First-principles data

formula; space group; case; functional; remark; result; measured
TaMoVCrC2; P4mm, tetragonal; +2% axial strain in the [110] direction; MS-PBEl; -; "density of states within about 0.2 eV of the Fermi level 0.507 states/eV per atom; energy relative to the unstrained cell 7.752 meV/atom; uniaxial stress, positive in tension 10.63 GPa"; -
Ag2CdVTe4; I-42m, tetragonal; -1.5% axial strain in the [001] direction; PBEsol+SOC; -; "density of states within about 0.2 eV of the Fermi level 0.408 states/eV per atom; largest spin moment on one atom 1.293 μB; largest orbital moment on one atom, in size 0.024 μB"; -
1T-PdSe2; -; under an applied pressure of 20 GPa; DFT (r2SCAN); -; "density of states within about 0.2 eV of the Fermi level 0.387 states/eV per atom; mean Fermi velocity 6.685 10⁵ m/s"; -
Sc3Ir2Sn3; P-62m; -; hybrid DFT (HSE06); -; density of states within about 0.2 eV of the Fermi level 0.304 states/eV per atom; -
Co2ZrGe2; I4/mmm, tetragonal; +1.6% (110) biaxial strain, out-of-plane dimension fixed; DFT-PBEsol; -; "density of states within about 0.2 eV of the Fermi level 0.651 states/eV per atom; energy relative to the unstrained cell 9.413 meV/atom; mean in-plane stress, positive in tension 6.319 GPa"; -
BaLa3Pd; I4mm; on the lattice of BaSr3Pd; DFT-PBEsol; -; density of states within about 0.2 eV of the Fermi level 2.232 states/eV per atom; -
TiCo5; Cmmm, orthorhombic; -; DFT (LDA); -; "density of states within about 0.2 eV of the Fermi level 1.125 states/eV per atom; spin polarisation near the Fermi level -40.75 %; largest spin moment on one atom 1.256 μB"; -
W2RuNi; Pmm2; +2% uniaxial strain along [001], other dimensions held; hybrid DFT (HSE06); doubtful: the average over energy may be far from the value at the Fermi level itself, and can even change the other way; density of states within about 0.2 eV of the Fermi level 0.658 states/eV per atom; -
VSe; P-6m2, hexagonal; -; BEEF-vdW; -; "density of states within about 0.2 eV of the Fermi level 0.956 states/eV per atom; mean Fermi velocity 2.791 10⁵ m/s"; -
TiTaMg2; P4/mmm, tetragonal; -; SCAN+rVV10; -; "density of states within about 0.2 eV of the Fermi level 0.921 states/eV per atom; mean Fermi velocity 3.256 10⁵ m/s; spin polarisation near the Fermi level 3.28 %; largest spin moment on one atom 1.068 μB"; -
ScY3Ag2; P4/mmm, tetragonal; fixed LaY3Ag2 cell; DFT-PBEsol; -; "density of states within about 0.2 eV of the Fermi level 1.158 states/eV per atom; Drude plasma energy (mean over directions) 3.247 eV; Drude plasma energy (in the basal plane) 3.793 eV; resistivity times mean free path, ρλ (mean over directions) 15.51 10⁻¹⁶ Ω m²; resistivity times mean free path, ρλ (in the basal plane) 11.52 10⁻¹⁶ Ω m²; resistivity times mean free path, ρλ (along c) 50.59 10⁻¹⁶ Ω m²"; -
IrSi; P4/nmm, tetragonal; -; OFR2; -; density of states within about 0.2 eV of the Fermi level 0.648 states/eV per atom; -
ZrO; P4/nmm, tetragonal; -; DFT (r2SCAN); -; "density of states within about 0.2 eV of the Fermi level 0.248 states/eV per atom; mean Fermi velocity 4.540 10⁵ m/s"; -
Ba2Al6BiSb; Amm2, orthorhombic; -; HISS; -; density of states within about 0.2 eV of the Fermi level 0.294 states/eV per atom; -
L21 Co2MnGa; -; -; DFT (LDA); -; "density of states within about 0.2 eV of the Fermi level 0.589 states/eV per atom; mean Fermi velocity 1.885 10⁵ m/s; spin polarisation near the Fermi level 78.67 %; largest spin moment on one atom 2.563 μB"; ordered moment 3 μB (L21, for Mn)
InZn2; R-3m, rhombohedral; -; OFR2; -; "density of states within about 0.2 eV of the Fermi level 0.355 states/eV per atom; mean Fermi velocity 11.58 10⁵ m/s"; -
CrB4; Immm; -0.8% biaxial strain in the (001) plane; DFT (LDA); -; density of states within about 0.2 eV of the Fermi level 0.101 states/eV per atom; -
Sc2NiZnSi2; Pmm2, orthorhombic; -; DFT-PBEsol; doubtful: it relaxed to a cell whose proportions differ from the given one's by over 8%; "density of states within about 0.2 eV of the Fermi level 0.519 states/eV per atom; shear modulus (Hill average) 76.58 GPa; Young's modulus (Hill average) 187.8 GPa; Drude plasma energy (mean over directions) 4.440 eV; resistivity times mean free path, ρλ (mean over directions) 12.30 10⁻¹⁶ Ω m²; Poisson's ratio (Hill average) 0.227"; -
Ni3S; Cmcm; on the lattice of Pd3S; BEEF-vdW; -; density of states within about 0.2 eV of the Fermi level 1.928 states/eV per atom; -
NiLi7; Fm-3m; -; LAK; -; density of states within about 0.2 eV of the Fermi level 0.414 states/eV per atom; -
BaSrMg4; Imm2, orthorhombic; fixed BaSrAl4 cell; DFT (r2SCAN); -; "density of states within about 0.2 eV of the Fermi level 0.696 states/eV per atom; Drude plasma energy (mean over directions) 3.269 eV; resistivity times mean free path, ρλ (mean over directions) 21.74 10⁻¹⁶ Ω m²"; -
LaCu4In; Cmmm, orthorhombic; -; WC; -; density of states within about 0.2 eV of the Fermi level 0.543 states/eV per atom; -
RhPt; P4/nmm; -; MS1; -; "density of states within about 0.2 eV of the Fermi level 1.389 states/eV per atom; mean Fermi velocity 3.931 10⁵ m/s"; -
PdTe2; P-3m1, trigonal; -2.25% axial strain in the [0001] direction; LDA (VWN); -; "density of states within about 0.2 eV of the Fermi level 0.492 states/eV per atom; mean Fermi velocity 6.414 10⁵ m/s"; -